First-principles data

the reaction Rh(acac)(cod)* → Rh(CH3C(O)CHC(CH2)O)(cod)* + H* on Rh(111) precovered with 4.5 C2H5 per nm², 1.57 nm² cell, acac: acetylacetonate, cod: 1,5-cyclooctadiene / RPBE//rev-vdW-DF2 / ETS relative to the gas-phase reactant 3.11 eV
the reaction HCOOH* → COOH* + H* on Mo(110) precovered with 2.3 (EtCp) per nm², 1.75 nm² cell / optB88-vdW//rev-vdW-DF2 (remark: the same calculation in rev-vdW-DF2 missed its lab check on clean surfaces' barriers; the barrier may be far too high, as the path may not begin at the reactant's lowest pose; any barrier to entering the layer is left out) / ETS relative to the gas-phase reactant -1.05 eV
the reaction HCOOH* → COOH* + H* on Ru(0001) precovered with 1.3 chd per nm², 1.59 nm² cell, chd: 1,3-cyclohexadiene / r2SCAN+rVV10//rev-vdW-DF2 (remark: the same calculation in rev-vdW-DF2 missed its lab check on clean surfaces' barriers; the search may have missed a lower arrangement of the layer; any barrier to entering the layer is left out) / ETS relative to the gas-phase reactant -0.93 eV